tetragonal RbH₂PO₄ by revPBE+D3 -> calculated band gap 5.79 eV
GdScO₃ (Pnma, No. 62), at the r²SCAN equilibrium geometry by r2SCAN with independent particles and HSE06's gap, where absorption reaches 1 per μm -> calculated optical gap 6.28 eV